Simulation summary

Ni₃Mg₂Ag₄O₈ (P2/m, No. 10); DFT-r2SCAN; density 6.65 g/cm3; decomposition energy (negative if stable) 47 meV per atom; E_coh 4.26 eV atom⁻¹; N(E_F) 0.18 per eV per atom
Rh₂B (Pnnm, No. 58); DFT-r2SCAN; density 10.05 g/cm3; decomposition energy (negative if stable) 15 meV per atom; E_coh 5.99 eV atom⁻¹; N(E_F) 0.74 per eV per atom
Al₂PdY (Cmcm, No. 63); DFT-r2SCAN; density 5.44 g/cm3; decomposition energy (negative if stable) -9 meV per atom; E_coh 4.69 eV atom⁻¹; N(E_F) 0.41 per eV per atom
CsInSe2 (C2); DFT-PBE; density 4.54 g/cm3; decomposition energy (negative if stable) 59 meV per atom; E_coh 2.97 eV atom⁻¹
BiSn₇Pd₄ (C2/c, No. 15); DFT-r2SCAN; density 9.06 g/cm3; decomposition energy (negative if stable) 47 meV per atom; E_coh 3.75 eV atom⁻¹; N(E_F) 0.33 per eV per atom
lithium molybdate(IV) (Li₂MoO₃) (C2/m, No. 12); r2SCAN+U; density 4.67 g/cm3; decomposition energy (negative if stable) 7 meV per atom [experiment: Li2MoO3 (α, cubic, Fm-3m): density = 4.89 g/cm³ (X-ray density, X-ray diffraction)]
manganese thiogallate (MnGa₂S₄) (I4̄, No. 82); DFT-PBE; density 3.43 g/cm3; decomposition energy (negative if stable) -7 meV per atom; E_coh 3.72 eV atom⁻¹ [experiment: MnGa2S4 (α, C2/c): density = 3.6 g/cm³ (X-ray density)]
europium(II) thiocyanate (Eu(SCN)₂) (C2/c, No. 15); DFT-r2SCAN; density 3.45 g/cm3; decomposition energy (negative if stable) 198 meV per atom; E_coh 5.24 eV atom⁻¹
Ni₂ScYSi₄ (Pmma, No. 51); DFT-r2SCAN; density 4.88 g/cm3; decomposition energy (negative if stable) 11 meV per atom; E_coh 5.33 eV atom⁻¹; N(E_F) 0.34 per eV per atom
Sn₄LiCs₃ (Cmcm, No. 63); DFT-r2SCAN; density 3.80 g/cm3; decomposition energy (negative if stable) 55 meV per atom; E_coh 2.45 eV atom⁻¹
Ce₂AsO₂ (P6₃/mmc, No. 194); DFT-r2SCAN; density 6.72 g/cm3; decomposition energy (negative if stable) 32 meV per atom; E_coh 6.24 eV atom⁻¹; N(E_F) 1.07 per eV per atom
BaAl2Si2 (I4/mmm); r2SCAN+rVV10; density 3.62 g/cm3; decomposition energy (negative if stable) 10 meV per atom; E_coh 4.24 eV atom⁻¹; N(E_F) 0.18 per eV per atom